DFT results

TiBiFe₂O₆ (R3, #146), at p = 3 GPa
functional: hybrid DFT (HSE06)
largest spin moment on one atom: 4.125 μB

Li₈CoO₆ (P6₃cm, #185), [0001] axis strained by +2%, remaining dimensions unchanged
functional: DFT (PBE)
largest spin moment on one atom: 0.706 μB

H₄FeO₂Cl₂ (C2/m, #12)
functional: HSEsol
largest spin moment on one atom: 3.684 μB

NaNdS₂ (R-3m, #166)
functional: r²SCAN+D3(BJ)-ATM
largest spin moment on one atom: 2.999 μB

NiO (R-3m), +1% uniaxial strain along [11-20]
functional: DFT (PBEsol)
largest spin moment on one atom: 1.266 μB
energy relative to the unstrained cell: 0.455 meV/atom
uniaxial stress, positive in tension: 1.760 GPa
lab value: unstrained NiO (rhombohedral, R-3m): ordered moment = 2 μB (for Ni, neutron diffraction)

GdNi₉Sn₂ (P4/mbm, #127)
functional: PBE+U
largest spin moment on one atom: 6.900 μB

GdGa2Al (R-3m)
functional: PBE+U
largest spin moment on one atom: 6.920 μB

Gd2Y2Fe3C6 (R-3m)
functional: PBE+U
largest spin moment on one atom: 7.050 μB